Calculations on BaLa5Ga3 in P1 with r²SCAN yield a crystallographic density D_x of 5.70 g/cc, an energy relative to competing phases of 23 meV/atom, a cohesive energy (E_coh) of 3.83 eV atom⁻¹ and an electronic density of states at the Fermi level N(E_F) of 0.81 per eV per atom.